First-principles data

The band of the bend of OH bonded to two Zn (the 2nd highest in wavenumber of 3 such; one mode per cell) on amorphous InGaZnO4 slab bearing 6.9 OH per square nanometer of surface (A_cell = 1.2 nm²) was studied in rev-vdW-DF2 (remark: such values missed their lab check in r2SCAN+rVV10; one small patch, and a learned potential made the glass), where its ν̃_harm equals 713 cm^-1.
A substitutional carbon atom complexed with a substitutional zinc atom in elemental silicon (Si) (charge -2, C3v symmetry, local vibrational mode: the only one, 2-fold degenerate) was studied in PBEsol at r2SCAN's lattice, where its harmonic frequency calculated in the 64-atom host supercell with one k-point equals 674 cm^-1.
Within r2SCAN+rVV10, the band of the rock of CH3 bonded to N (the 3rd highest in wavenumber of 3 such; 2 modes per cell) at the reacting site after the step O-H* + SiMe2(NMe2)2 → O-SiMe2(NMe2)* + HNMe2 on hydroxylated (-111) face of monoclinic-phase HfO2 with singly coordinated OH at 2.3 nm⁻² and bridging OH at 2.3 nm⁻² (A_cell = 1.3 nm²) (remark: such values missed their lab check in r2SCAN+rVV10; the product may have lower forms) is found to have an intensity-weighted average harmonic wavenumber of 1116 cm^-1 and a harmonic band position after H → D exchange of 942 cm^-1.
Within r2SCAN+rVV10, the band of the symmetric N-C stretch of CH3 bonded to N (mixed with the rock of CH3 bonded to N; 2 modes per cell) at the reacting site before the step O-H* + O-Hf(C5H5)(NMe2)2* → (O)2Hf(C5H5)(NMe2)* + HNMe2 (earlier: HfCp(NMe2)3 binds at O-H and loses NMe2 as HNMe2) on amorphous SiO2 slab bearing 4.1 OH per square nanometer of surface (A_cell = 1.5 nm²) (remark: such values missed their lab check in r2SCAN+rVV10; one small patch, and a learned potential made the glass) is found to have an intensity-weighted average harmonic wavenumber of 943 cm^-1 and a harmonic band position after H → D exchange of 821 cm^-1.
Within PBEsol at r2SCAN's lattice, boron substituting for silicon complexed with carbon substituting for nitrogen in beta-trisilicon tetranitride (charge +1, C1 symmetry, local vibrational mode: the highest of 3) (remark: may lie within the host's longitudinal optical band) is found to have a ν_harm of 1158 cm^-1.
Copper substituting for zinc complexed with an interstitial hydrogen atom in zinc monoxide (ZnO) (charge 0, Cs symmetry, local vibrational mode: the highest of 4, mainly a stretch of O-H) was studied in HSE06 at r2SCAN's lattice, where its ν_harm equals 3506 cm^-1.
Within r2SCAN+rVV10, the band of the rock of CH3 bonded to Si (the highest in wavenumber of 3 such; 3 modes per cell) at the reacting site after the step N-H* + SiMe3(NMe2) → N-SiMe3* + HNMe2 on AlN(10-10) with 1 ML NH2 atop surface Al and 1 ML H atop surface N (one per site) (A_cell = 0.9 nm²) (remark: the product may have lower forms) is found to have an intensity-weighted average harmonic wavenumber of 838 cm^-1 and a harmonic band position after H → D exchange of 710 cm^-1.
The band of the C-C stretch of CH bonded to two C and Hf (mixed with the bend of CH bonded to two C and Hf; the 4th highest in wavenumber of 4 such; one mode per cell) at the reacting site after the step O-H* + Hf(MeCp)2Me(OMe) → O-Hf(MeCp)2(OMe)* + CH4 on surface-hydroxylated α-Al2O3(0001) with bridge-bonded OH at an areal density of 15.3 nm⁻² (A_cell = 1.4 nm²) was studied in r2SCAN+rVV10 (remark: such values missed their lab check in r2SCAN+rVV10; the product may have lower forms), where its ν̃_harm equals 1275 cm^-1 and its harmonic band position after H → D exchange equals 1224 cm^-1.
The band of the symmetric Si-H stretch of SiH3 bonded to Ge (2 modes per cell) at the reacting site after the step Si2H6(g) → SiH3* + SiH3* (at the two atoms of one dimer (bare Ge and bare Ge)) on otherwise H-covered Ge(001)-2×1 (2.6 nm² cell) was studied in rev-vdW-DF2 (remark: the product may have lower forms), where its intensity-weighted average harmonic wavenumber equals 2125 cm^-1.
Phosphorus substituting for silicon complexed with a hafnium monovacancy in hafnon (hafnium(IV) silicate) (charge -1, C1 symmetry, local vibrational mode: the 2nd highest of 2 found about its light atoms, in a phonon gap) was studied in HSE06 at r2SCAN's lattice (remark: its lab check passed, but had no case like this; further local modes may be missing; may lie within the host's longitudinal optical band), where its ν_harm equals 733 cm^-1.
gaseous InH2F⁻ (doublet, anion of: fluorodihydridoindium) was studied in ωB97X-D3(BJ), where its harmonic wavenumber of normal mode 1 of 6 in order of increasing frequency equals 429 cm^-1, its harmonic wavenumber of normal mode 2 of 6 in order of increasing frequency equals 443 cm^-1, its harmonic wavenumber of normal mode 3 of 6 in order of increasing frequency equals 516 cm^-1, its harmonic wavenumber of normal mode 4 of 6 in order of increasing frequency equals 598 cm^-1, its harmonic wavenumber of normal mode 5 of 6 in order of increasing frequency equals 1547 cm^-1 and its harmonic wavenumber of normal mode 6 of 6 in order of increasing frequency equals 1548 cm^-1.
Within ωB97X-D3(BJ), gaseous TiF2⁻ (doublet, anion of: titanium difluoride) is found to have a harmonic wavenumber of normal mode 3 of 4 in order of increasing frequency of 529 cm^-1 and a harmonic wavenumber of normal mode 4 of 4 in order of increasing frequency of 650 cm^-1.
The band of the antisymmetric Ge-H stretch of GeH3 bonded to Si (one mode per cell) at the reacting site after the step GeH4(g) → GeH3* + H* (at the two atoms of one dimer (bare Si and bare Si)) on clean Si0.25Ge0.75(001)-2×1 (2.5 nm² cell) was studied in rev-vdW-DF2 (remark: the product may have lower forms), where its ν̃_harm equals 2060 cm^-1.
Within r²SCAN, N on C's site next to interstitial H in 4H-SiC (P63mc) (4H polytype, charge 0, Cs symmetry, local vibrational mode: the 4th highest of 4, in a phonon gap) (remark: its lab check passed, but had no case like this) is found to have a ν_harm of 686 cm^-1 and a harmonic vibrational frequency with the defect's ¹⁴N replaced by ¹⁵N of 670 cm^-1.